First-principles data

formula, space group, system, method, remark, result, lab value
cubic KTaO3, -, "(110) biaxial strain, ε = -2%", PBEsol, -, electron effective mass 0.38 electron masses, "unstrained KTaO3 (perovskite, Pm-3m): electron mass = 0.8 m_e (density-of-states, Seebeck coefficient)"
hexagonal BaHOBr, P63mc, with the lattice vectors of SrHOBr, MGGAC, -, calculated smallest direct gap 5.708 eV, -
Cu3Au-type PtNi3, -, "+1.2% shear, axes [110] and [001]", r²SCAN, "doubtful: the cells may be in different spin or electronic states, so their differences needn't come from the stated change", density of states within about 0.2 eV of the Fermi level 1.206 states/eV per atom; mean Fermi velocity 2.970 10⁵ m/s; spin polarisation near the Fermi level -74.18 %; energy relative to the unstrained cell 0.116 meV/atom; shear stress 1.220 GPa, -
tetragonal WRh2 intermetallic, I4/mmm, -, PBEsol, -, elastic Debye temperature 425.0 K, -
monoclinic Nb3VS10 (niobium vanadium sulfide), Pm, -, r²SCAN, -, electron effective mass 1.32 electron masses, -
rhombohedral CsAsCl6, R-3m, -, PET-MAD-S 1.6 (machine-learned potential), -, lowest optical phonon at the zone centre (negative if imaginary) 23.10 cm⁻¹, -
monoclinic Cd3Hg2ZnTe6 (cadmium mercury zinc telluride), Cm, "ε_biax = +3% in the (001) plane, all other strains zero", r²SCAN, -, "mean in-plane stress, positive in tension 2.483 GPa", -
hexagonal BaMgNH, P63mc, -, LDA, doubtful: it includes the strain energy of another functional's geometry, formation energy -0.82 eV per atom, -
monoclinic ordered Sn0.2Ge0.8Se, C2/m, uniaxial [100] strain of +0.5%, r²SCAN, -, longest distance from Se to its first shell of neighbours 2.948 Å; mean transverse strain -0.167 %, -
CsCl-type CoGa, -, "uniaxial [001] strain of +3.6%, laterally clamped", PBEsol, -, "density of states within about 0.2 eV of the Fermi level 0.619 states/eV per atom; mean Fermi velocity 2.846 10⁵ m/s; energy relative to the unstrained cell 8.979 meV/atom; uniaxial stress, positive in tension 7.138 GPa", -
KYIn2Cl6, R3, -, MACE-MPA-0 (machine-learned potential), -, shear modulus (Hill average) 3.16 GPa; Young's modulus (Hill average) 8.70 GPa; elastic constant C11 19.42 GPa; elastic constant C12 15.12 GPa; elastic constant C13 7.64 GPa; elastic constant C33 12.99 GPa, -
orthorhombic C3H3IO2, Cmce, pressure: 1 GPa, PBEsol0, -, calculated smallest direct gap 4.191 eV, -
Sn3Si7, Cm, -, GFN1-xTB (tight binding), -, volume 24.6 Å³ per atom, -
tetragonal In6GaBi intermetallic, P4/mmm, "(100) biaxial strain, ε = -3%", optPBE-vdW, -, density of states within about 0.2 eV of the Fermi level 0.476 states/eV per atom, -
RuPd5, C2/m, +1.6% uniaxial strain along [100], LDA, -, density of states within about 0.2 eV of the Fermi level 1.664 states/eV per atom, -
tetragonal TiPd intermetallic, P4/nmm, -, PBEsol, -, bulk modulus 159 GPa, -